With optB88-vdW, we obtain for In2Au [Fm-3m] (uniaxial strain ∥ [110]: -0.75%) a lowest zone-center optical phonon frequency (negative if imaginary) of 107.0 cm-1.
With HSE06, we obtain for GaRuMg [Cmcm] a lowest zone-center optical phonon frequency (negative if imaginary) of 99.51 cm-1.